Crystal & Symmetry & Case & measured & Theory & Remark & Result \\
\hline
(100) Co1 Ge2 Hf2 surface & P4/mbm & 6.2 Å thin film & - & r²SCAN+rVV10 & - & electron work function 4.06 eV \\
WPO4F & C2/c & neutral O vacancy (site 1 of 2), 28-atom cell, from the pure elements & - & r²SCAN+rVV10 & - & E_form 3.29 eV \\
(001) Cl2 Co1 S2 surface & C2/m & 20.9 Å thin film & - & DFT-r2SCAN & doubtful: a missing or small moment may come from starting with too little spin, or none & surface energy σ 0.44 J/m^2 \\
(001) Ca1 Ni1 Si2 surface & Cmcm & 7.8 Å thin film & - & DFT-HSE06 & doubtful: it includes the strain energy of another functional's geometry & surface energy σ 1.32 J/m^2 \\
Al1 Cu3 Ti2 & P63/mmc & - & - & DFT-r2SCAN & - & mean density of states in a window of roughly ±0.4 eV centred on EF 0.638 states/eV per atom; spin polarization ratio near the Fermi energy 13.88 %; largest local spin magnetic moment μ_spin 1.190 μ_B \\
Ir2 V1 W1 & Imma & - & - & PET-OMat-S (machine-learned potential) & - & maximum zone-centre phonon frequency ω_max of the modelled cell 287.3 cm-1 \\
Bi2Sb2Se3Te3 & - & S substituting for Se (3-fold site) in a sheet, 1 in 6 & - & DFT-r2SCAN & doubtful & ionisation energy 5.59 eV \\
(001) niobium dioxide surface & P21/c & 7.6 Å thin film & bulk NbO2 (I41/a): band gap 0.88 eV & DFT-r2SCAN & - & theoretical energy gap 0.00 eV \\